beta-Ga2O3 in C2/m, interstitial O next to interstitial O, charge -2, atom: O with 4 Ga at 1.92 to 2.19 Å and 1 O at 2.25 Å, 2.3 Å from the defect by r²SCAN ΔSCF (remark: such values missed their lab check) → core-level O 1s binding-energy shift (relative to the same site in the perfect crystal) -1.25 eV, core-level O 1s binding-energy shift (relative to the mean over O's sites in the perfect crystal) -1.15 eV, initial-state part of the O 1s shift (relative to the same site in the perfect crystal) -1.21 eV, final-state (screening) part of the O 1s shift (relative to the same site in the perfect crystal) -0.04 eV
HfSiO4 in I41/amd, N on O's site, charge 0, spin 1/2, about Cs symmetry, nucleus: Si with 3 O at 1.62 Å and 1 N at 1.71 Å, 1.71 Å from the atom with the most spin by DD-PBE0 on HSE06 geometries (remark: the isotropic part lacks core polarization) → isotropic ²⁹Si hyperfine coupling a 34.6 MHz, axial ²⁹Si hyperfine coupling b (A∥ = a + 2b) 1.06 MHz